DFT results

| crystal | space group | system | method | remark | G/A (ballistic) across (001) [×10¹⁵ S/m²] | G/A (ballistic) across (100) [×10¹⁵ S/m²] | G/A (ballistic) across (010) [×10¹⁵ S/m²] | G/A (ballistic) across (110) [×10¹⁵ S/m²] | G/A (ballistic) across (101) [×10¹⁵ S/m²] | G/A (ballistic) across (011) [×10¹⁵ S/m²] |
|---|---|---|---|---|---|---|---|---|---|---|
| Ru2Si | Pnma | - | r2SCAN + SOC | not checked against measurements | 0.488 | 0.471 | 0.732 | 0.637 | 0.505 | 0.670 |
| YRhGe | Pnma | r2SCAN structure, axes b < a < c | HSE06 | - | 0.245 | 0.251 | 0.349 | 0.328 | 0.263 | 0.346 |